{"compound": "a-GaZnO (Ga:Zn = 1:1)", "system": "Zn atom (bonded to 4 O; 3.84 Å from the defect) at an O vacancy (charge 0; the missing O was bonded to 3 Ga; nearest metals Ga at 1.5 Å, Ga at 1.9 Å, Ga at 2.1 Å, Zn at 3.2 Å and Zn at 3.6 Å)", "method": "r2SCAN", "remark": "such values missed their lab check; a learned potential made the glass; includes a lasting rearrangement of the glass; the sign means little, as η is near 1", "⁶⁷Zn C_Q [MHz]": -28.8, "EFG asymmetry parameter η": 0.95}
{"compound": "C on Si's site near the interface of nitrided SiO2 on the polar faces of 4H-SiC", "system": "1.1 Å into the 4H-SiC from interface 2, the C face, (000-1), of 4H-SiC against nitrided SiO2, at a site bonded to 2 C + 2 N", "method": "HSE06", "remark": "one site in one model; one charge is only metastable; its depth differs with its charge; this method missed its lab check; includes rebonding", "vertical charge transition level (charge -4 to -3) above the valence-band maximum of 4H-SiC [eV]": 2.95, "Franck-Condon shift in the final state of the -4 → -3 charge transition [eV]": 0.94, "mass-weighted structural difference between the equilibrium geometries in charge states -3 and -4 [amu^½ Å]": 1.6}